Computed values

Within r²SCAN, against HSE06's band edges, Fe on Si's site in 4H-SiC in P63mc is found to have a defect's donor level, below the conduction-band bottom of 2.23 eV, a depth of Fe's deepest level of 1.43 eV and a defect's acceptor level, above the valence-band top of 1.43 eV. The N(O) defect in Ga2Ti2O7 in P21/c was studied in r²SCAN, against HSE06's band edges, where its defect's donor level, below the conduction-band bottom equals 2.64 eV, its depth of N's deepest level equals 2.47 eV and its defect's acceptor level, above the valence-band top equals 2.56 eV. Within r²SCAN+rVV10, against HSE06's band edges, the F(i) defect in SbAs3Te6 in P21/m is found to have a defect's donor level, below the conduction-band bottom of 0.57 eV, a defect's acceptor level, above the valence-band top of 0.10 eV and a defect's deepest level, from the nearer band edge of 0.10 eV. The Ni(i) defect in MgHgZn2S4 in I-42m was studied in r²SCAN, against HSE06's band edges, where its defect's donor level, below the conduction-band bottom equals 1.06 eV and its defect's deepest level, from the nearer band edge equals 1.06 eV. Interstitial H in corundum-type Mg4Ta2O9 in P-3c1 was studied in r²SCAN, against HSE06's band edges, where its defect's donor level, below the conduction-band bottom equals 1.96 eV, its defect's acceptor level, above the valence-band top equals 3.99 eV, its defect's deepest level, from the nearer band edge equals 1.96 eV and its formation energy of interstitial H⁺ at the valence-band top, from H2 gas equals -2.03 eV. Zr on Ti's site in beta-Al2TiO5 in Cmcm was studied in r²SCAN, against HSE06's band edges, where its defect's donor level, below the conduction-band bottom equals 4.22 eV and its defect's deepest level, from the nearer band edge equals 0.53 eV. Mo on Cu's site in CuGaTeSe in I212121 was studied in r²SCAN+rVV10, against HSE06's band edges, where its defect's donor level, below the conduction-band bottom equals 0.17 eV, its defect's acceptor level, above the valence-band top equals 1.09 eV, its defect's deepest level, from the nearer band edge equals 0.48 eV, its peak of the defect's emission equals 0.64 eV and its defect's classical barrier to capture equals 1.07 eV. Within a hydrogen-like model (on r²SCAN+rVV10's band mass), the Cl(i) defect in Bi4As2S3 in P-3m1 (remark: a hydrogen-like estimate) is found to have a defect's donor level, below the conduction-band bottom of 0.00 eV. Within r²SCAN, against HSE06's band edges, interstitial Na in Mg2Ti3O8 in P63mc is found to have a defect's donor level, below the conduction-band bottom of 0.66 eV and a defect's deepest level, from the nearer band edge of 0.66 eV. Within r²SCAN, against HSE06's band edges, the N(i) defect in Sr3Ga4O9 in P-1 is found to have a defect's donor level, below the conduction-band bottom of 2.42 eV, a defect's acceptor level, above the valence-band top of 3.15 eV and a defect's deepest level, from the nearer band edge of 2.21 eV. The N(O) defect in TiSiO4 (titanium orthosilicate) in F-43m was studied in r²SCAN, against HSE06's band edges, where its defect's donor level, below the conduction-band bottom equals 4.45 eV, its depth of N's deepest level equals 2.90 eV and its defect's acceptor level, above the valence-band top equals 2.96 eV. The Bi(S) defect in Ag2ZnIn2S5 in Cm was studied in r²SCAN, against HSE06's band edges, where its defect's donor level, below the conduction-band bottom equals 0.75 eV and its defect's deepest level, from the nearer band edge equals 0.50 eV. Within r²SCAN, against HSE06's band edges, the Li(i) defect in Mg4Nb2O9 in P-3c1 is found to have a defect's donor level, below the conduction-band bottom of 0.92 eV and a defect's deepest level, from the nearer band edge of 0.92 eV. The Sn(Se) defect in 2H-tungsten diselenide was studied in r²SCAN+rVV10, against HSE06's band edges, where its defect's donor level, below the conduction-band bottom equals 1.40 eV, its defect's acceptor level, above the valence-band top equals 0.63 eV and its defect's deepest level, from the nearer band edge equals 0.63 eV. Mo on Ta's site in Li5TaO5 in C2/m was studied in r²SCAN, against HSE06's band edges, where its defect's donor level, below the conduction-band bottom equals 2.32 eV, its defect's acceptor level, above the valence-band top equals 3.88 eV, its defect's deepest level, from the nearer band edge equals 2.32 eV, its peak of the defect's emission equals 2.01 eV and its defect's classical barrier to capture equals 0.98 eV. Within r²SCAN, against HSE06's band edges, interstitial P in SrCa2O3 in P-3m1 is found to have a defect's donor level, below the conduction-band bottom of 2.28 eV, a defect's acceptor level, above the valence-band top of 2.80 eV and a defect's deepest level, from the nearer band edge of 2.42 eV. The As(i) defect in Al2Si2O7 in C2/c was studied in r²SCAN, against HSE06's band edges, where its defect's donor level, below the conduction-band bottom equals 3.47 eV, its defect's acceptor level, above the valence-band top equals 5.37 eV and its defect's deepest level, from the nearer band edge equals 3.47 eV. Interstitial S in Ba2Si5N8 in Pmn21 was studied in r²SCAN, against HSE06's band edges, where its defect's donor level, below the conduction-band bottom equals 2.81 eV, its defect's acceptor level, above the valence-band top equals 2.86 eV and its defect's deepest level, from the nearer band edge equals 1.32 eV. The Mn(Mg) defect in Mg3Se2S in Cc was studied in r²SCAN+rVV10, against HSE06's band edges, where its defect's donor level, below the conduction-band bottom equals 3.40 eV and its defect's deepest level, from the nearer band edge equals 0.45 eV. The In(Se) defect in ε-indium monoselenide in P-6m2 was studied in r²SCAN+rVV10, against HSE06's band edges, where its defect's donor level, below the conduction-band bottom equals 0.60 eV, its defect's acceptor level, above the valence-band top equals 0.91 eV and its defect's deepest level, from the nearer band edge equals 0.55 eV. Within r²SCAN+rVV10, against HSE06's band edges, Fe on Zr's site in 1T-ZrS2 in P-3m1 is found to have a defect's donor level, below the conduction-band bottom of 1.35 eV, a defect's acceptor level, above the valence-band top of 0.48 eV and a defect's deepest level, from the nearer band edge of 0.48 eV. Within r²SCAN+rVV10, against HSE06's band edges, the Be(i) defect in Zn3TeSe2 in Cc is found to have a defect's donor level, below the conduction-band bottom of 0.62 eV and a defect's deepest level, from the nearer band edge of 0.62 eV. Within r²SCAN, against HSE06's band edges, the C(i) defect in ordered In0.125Ga0.875As in F-43m is found to have a defect's donor level, below the conduction-band bottom of 0.17 eV and a defect's deepest level, from the nearer band edge of 0.17 eV. Within r²SCAN, against HSE06's band edges, the Zn(i) defect in Ca3MgO4 in Cmmm is found to have a defect's donor level, below the conduction-band bottom of 1.59 eV, a defect's acceptor level, above the valence-band top of 5.30 eV and a defect's deepest level, from the nearer band edge of 1.59 eV.